rutile GeO2 in P4_2/mnm, Mn-for-Ge substitution, charge 0, spin 3/2, about D2h symmetry
functional: PBEsol on HSE06 geometries
total spin-up minus spin-down population of the Ge atoms: 0.03 electrons
total spin-up minus spin-down population of the Mn atoms: 2.67 electrons
total spin-up minus spin-down population of the O atoms: 0.30 electrons

Ge, substitutional vanadium, lattice fixed at experiment, -1 charge state, S = 1, symmetry close to Td
functional: PBEsol on HSE06 geometries
total spin-up minus spin-down population of the Ge atoms: -0.06 electrons
total spin-up minus spin-down population of the V atoms: 2.06 electrons